Calculated properties

We ran r2SCAN+rVV10 on the reaction H* + H* → H2(g) (recombinative desorption) at the two atoms of the upper terrace's last dimer (Si-H and Si-H) on 2×1-reconstructed Si(001) with rebonded SB steps and no spectator adsorbates (periodic surface cell, 4.73 nm²) (remark: the steps were kept buckled, though a level form with spins is lower in some methods) and found that its TS distance between the two H atoms that become bonded is 0.95 Å, its R(Si-H) in the transition-state geometry, shorter of the two bonds broken is 1.69 Å, its TS bond length of the longer of the two Si–H bonds that are cleaved is 2.09 Å and its νi(TS), lower bound is 761 cm^-1.

When the etch step (*O)2Si(OH)2 + H2O(g) → (*O)Si(OH)3 + *OH (H2O breaking the Si-O back bond; once the site has reacted with 1 H2O) on amorphous SiO2 slab terminated with OH at an areal density of 4.1 nm⁻² (surface Si with pre-reaction bonds to O of 1.62, 1.63, 1.63 and 1.64 Å, of which the 1.63 Å one breaks, lateral cell area 1.45 nm²) is calculated with r2SCAN+rVV10 (remark: one patch of a glass that a learned potential made; one site of one small amorphous model; the surface is metastable, as it has a lower form), the change in surface-normal dipole per cell with products adsorbed vs. the pre-reaction surface (outward positive) is 0.18 e Å.

When a Si atom (in SiH2; bonded to 2 H, and to 2 O of the surface) of reacted SiH2Cl2 (split into SiH2 (on O) and 2 × Cl (on Zr)) on hydroxylated (-111) surface of monoclinic ZrO2 with 4.5 bridging OH groups per nm² (θ = 0.75 nm⁻²) is calculated with r2SCAN ΔSCF on r2SCAN+rVV10 geometries (remark: its lab check passed, but had no case like this; other products may be lower), the Si 2p3/2 core-electron binding energy (CEBE) from the adsorbate-free substrate's vacuum level on a scale anchored to one measured line is 106.33 eV.

When a free-standing (100) slab of nonpolar orthorhombic (Pbcn) Hf0.5Zr0.5O2 with 8 cation layers (Miller indices referred to a 4.9 × 5.7 × 5.2 Å cell, alternating Hf and Zr planes, clean surface) is calculated with r2SCAN+rVV10 (remark: not checked against measurements), the ⟨dM–O⟩ for surface μ_2-O is 1.97 Å, the average Bader charge of 2-fold coordinated surface O is -1.23 e, the ⟨dM–O⟩ for surface μ_3-O is 2.08 Å and the average Bader charge of 3-fold coordinated surface O is -1.32 e.